DFT results

RuCu3Al8 (C222), Li substituting for Cu (site 2 of 3), 1 in 9 by PBEsol → density of states within about 0.4 eV of the Fermi level 0.391 states/eV per atom
NbO6Sr2Ti (No. 123), arsenic substitutional on oxygen (next to 2 Ti), 16.7% As doping by r2SCAN → density of states within about 0.4 eV of the Fermi level 0.050 states/eV per atom
C3NTi4 (No. 221), neutral carbon interstitial, 32-atom host supercell by PBE → density of states within about 0.4 eV of the Fermi level 0.259 states/eV per atom
BiLi2Mg (No. 123) by r2SCAN → density of states within about 0.4 eV of the Fermi level 0.210 states/eV per atom, shear modulus (Hill average) 28.99 GPa, Young's modulus (Hill average) 67.25 GPa, elastic constant C11 87.62 GPa, elastic constant C12 14.00 GPa, elastic constant C13 9.07 GPa
CGeSi2 (No. 156), boron substitutional on carbon, on 1 of 9 sublattice sites by PBE → density of states within about 0.4 eV of the Fermi level 0.178 states/eV per atom
vanadium disilicide (No. 151), bismuth substitutional on silicon, on 1 of 18 sublattice sites by r²SCAN+SOC → density of states within about 0.4 eV of the Fermi level 0.446 states/eV per atom
Al5Ga2 (No. 166), lead substitutional on aluminum (site 2 of 3), 20% Pb doping by PBE → density of states within about 0.4 eV of the Fermi level 0.429 states/eV per atom
scandium monotelluride (No. 194), yttrium substitutional on scandium, 6.25% Y doping by LDA → density of states within about 0.4 eV of the Fermi level 0.546 states/eV per atom
PtSi2Zr (No. 26) by PBE → density of states within about 0.4 eV of the Fermi level 0.465 states/eV per atom
Ge3Ni4Si (No. 11) by PBEsol → density of states within about 0.4 eV of the Fermi level 0.303 states/eV per atom
tantalum disulphide, neutral sulfur-on-tantalum antisite in a sheet, 36-atom host supercell by optB88-vdW → density of states within about 0.4 eV of the Fermi level 0.422 states/eV per atom
Hf2ZrW3N6 (P-6) by PBEsol → density of states within about 0.4 eV of the Fermi level 0.120 states/eV per atom, energy of mixing from HfWN2 and ZrWN2 in the P-6 structure 1.303 meV/atom
N3TiZr2 (No. 164), hafnium substitutional on titanium, on 1 of 4 sublattice sites by PBEsol → density of states within about 0.4 eV of the Fermi level 0.345 states/eV per atom
CHf2N (No. 123) by PBE → density of states within about 0.4 eV of the Fermi level 0.213 states/eV per atom
P4Te3 (No. 166), neutral phosphorus-site vacancy (6-fold site), 28-atom host supercell by PBE+D3(BJ) → density of states within about 0.4 eV of the Fermi level 0.319 states/eV per atom
C3Hf2NTi2 (No. 166) by PBEsol → density of states within about 0.4 eV of the Fermi level 0.159 states/eV per atom
Sc2PBr3 (P4/mmm), neutral Br vacancy (4-fold site), 24-atom cell by PBE (remark: doubtful) → density of states within about 0.4 eV of the Fermi level 0.469 states/eV per atom
hexagonal Laves phase Ru2Sc, neutral ruthenium-site vacancy (site 1 of 2), 36-atom host supercell by vdW-DF-cx → density of states within about 0.4 eV of the Fermi level 1.037 states/eV per atom
CoNiSi4 (No. 166), platinum substitutional on cobalt, on 1 of 4 sublattice sites by PBE → density of states within about 0.4 eV of the Fermi level 0.194 states/eV per atom
NbSi2 (P3112), Ta substituting for Nb, 1 in 9 by PBE → density of states within about 0.4 eV of the Fermi level 0.325 states/eV per atom
Al6TaTi (No. 123), tin substitutional on aluminum (next to 8 Al, 2 Ta and 2 Ti), on 1 of 24 sublattice sites by revTPSS → density of states within about 0.4 eV of the Fermi level 0.280 states/eV per atom
Al10MoW (No. 149), neutral aluminum-site vacancy (site 2 of 5), 36-atom host supercell by PBE → density of states within about 0.4 eV of the Fermi level 0.288 states/eV per atom
NbW2SnS8 (P-6m2) by LAK → density of states within about 0.4 eV of the Fermi level 0.214 states/eV per atom
CGeSi6 (No. 146) by LDA → density of states within about 0.4 eV of the Fermi level 0.151 states/eV per atom